First-principles data

1. K<sub>2</sub>AlH<sub>5</sub> (P4/mmm), neutral copper interstitial defect, 32 atoms per supercell, pure elements as reference: GGA-PBEsol formation energy E<sub>f</sub> 2.19 eV
2. SrPdMnGe2 (I-4m2), neutral Pd vacancy, 25-atom cell, from the pure elements: GGA-PBEsol formation energy E<sub>f</sub> 1.86 eV
3. La<sub>2</sub>Y<sub>3</sub>LuO<sub>9</sub> (P3m1), neutral yttrium vacancy defect (site 2 of 3), 45 atoms per supercell, pure elements as reference: MACE-MPA-0 (machine-learned potential) formation energy E<sub>f</sub> 10.46 eV
4. Au<sub>3</sub>In<sub>4</sub> (C2/m), neutral gold interstitial, 28-atom cell, Au-rich growth conditions: r2SCAN meta-GGA formation energy E<sub>f</sub> 0.30 eV
5. Ti2Sn2SSe7 (P3m1), neutral Sn vacancy (site 1 of 2), 36-atom cell, from the pure elements: r²SCAN+D3(BJ) formation energy E<sub>f</sub> 4.71 eV
6. La<sub>2</sub>Cr<sub>2</sub>C<sub>3</sub> (C2/m), neutral hydrogen interstitial defect, 28 atoms per supercell, pure elements as reference: GGA-PBEsol formation energy E<sub>f</sub> -0.56 eV
7. Mn<sub>2</sub>CoPd<sub>2</sub>Ni<sub>3</sub> (Pmm2), neutral manganese vacancy defect (next to 2 Co, 4 Ni and 6 Pd), 32 atoms per supercell, pure elements as reference: r²SCAN+rVV10 (remark: doubtful: it includes the strain energy of another functional's geometry) formation energy E<sub>f</sub> 2.62 eV
8. SrMgLaIn (F-43m), neutral lanthanum vacancy defect, 32 atoms per supercell, pure elements as reference: r2SCAN meta-GGA (remark: doubtful) formation energy E<sub>f</sub> 1.53 eV
9. Au<sub>4</sub>InP<sub>10</sub> (R3m), neutral gold vacancy defect (3-fold site), 30 atoms per supercell, pure elements as reference: HSE06 hybrid DFT (remark: doubtful: it includes the strain energy of another functional's geometry) formation energy E<sub>f</sub> 1.68 eV
10. ScPd<sub>12</sub>Sn<sub>3</sub> (P4/mmm), neutral scandium on the palladium site (site 3 of 5), 32 atoms per supercell, pure elements as reference: r²SCAN-L (remark: doubtful: it includes the strain energy of another functional's geometry) formation energy E<sub>f</sub> -0.31 eV
11. CaPtAuAl<sub>2</sub> (P4/nmm), neutral calcium on the gold site, 30 atoms per supercell, pure elements as reference: r²SCAN+SOC (remark: doubtful: it includes the strain energy of another functional's geometry) formation energy E<sub>f</sub> 1.57 eV
12. Hf4NiSi (P4/mcc), neutral Hf-on-Ni antisite, 24-atom cell, from the pure elements: DFT-LDA (remark: doubtful: it includes the strain energy of another functional's geometry) formation energy E<sub>f</sub> 1.67 eV
13. Hf<sub>2</sub>Sn<sub>2</sub>S<sub>5</sub>Te<sub>3</sub> (Cm), neutral tellurium vacancy defect (4-fold site), 36 atoms per supercell, pure elements as reference: HSE06 hybrid DFT (remark: doubtful: it includes the strain energy of another functional's geometry) formation energy E<sub>f</sub> 0.19 eV
14. In<sub>6</sub>Ga<sub>2</sub>N<sub>5</sub>As<sub>3</sub> (P3m1), neutral oxygen interstitial defect, 48 atoms per supercell, pure elements as reference: BEEF-vdW (remark: doubtful: it includes the strain energy of another functional's geometry) formation energy E<sub>f</sub> -2.79 eV
15. AgIn2Ga9 (P4/mmm), neutral In vacancy, 24-atom cell, from the pure elements: r2SCAN meta-GGA (remark: doubtful) formation energy E<sub>f</sub> 0.18 eV
16. La<sub>2</sub>Pd<sub>4</sub>Ga<sub>3</sub>Si (C222), neutral silicon on the gallium site (4-fold site), 30 atoms per supercell, pure elements as reference: PET-OMat-S (machine-learned potential) formation energy E<sub>f</sub> -0.17 eV
17. BiSb3SeTe5, neutral Te vacancy (site 2 of 5) in a sheet, 20-atom cell, from the pure elements: GGA-PBEsol formation energy E<sub>f</sub> 1.74 eV
18. Mn2GeI6 (P-31m), neutral Cu interstitial, 27-atom cell, from the pure elements: HSE06 hybrid DFT (remark: not the ground state; doubtful: it includes the strain energy of another functional's geometry) formation energy E<sub>f</sub> 2.22 eV
19. Y<sub>2</sub>Ir<sub>3</sub>Ga (R-3m), neutral gallium vacancy defect, 24 atoms per supercell, pure elements as reference: PET-OMAD-S (machine-learned potential) formation energy E<sub>f</sub> 3.08 eV
20. HfZrAuAg (P4mm), neutral zirconium on the hafnium site, 32 atoms per supercell, pure elements as reference: OFR2 (remark: doubtful: it includes the strain energy of another functional's geometry) formation energy E<sub>f</sub> -0.02 eV
21. Mg<sub>4</sub>Au<sub>2</sub>Zn (R-3m), neutral gold on the magnesium site (11-fold site), 28 atoms per supercell, pure elements as reference: GGA-PBEsol formation energy E<sub>f</sub> 0.17 eV
22. ordered Hf<sub>0.75</sub>Ti<sub>0.25</sub>Bi (Pmmn), neutral bismuth on the titanium site, 32 atoms per supercell, pure elements as reference: rVV10 formation energy E<sub>f</sub> 1.34 eV
23. Cd<sub>3</sub>Zn<sub>4</sub>Te<sub>7</sub> (R3m), neutral cadmium vacancy defect (site 3 of 3), 42 atoms per supercell, pure elements as reference: DFT-LDA (remark: doubtful: it includes the strain energy of another functional's geometry) formation energy E<sub>f</sub> 2.39 eV
24. CuAlTiS<sub>4</sub> (Imma), neutral titanium interstitial, 28 atoms per supercell, pure elements as reference: GGA-PBEsol formation energy E<sub>f</sub> -0.95 eV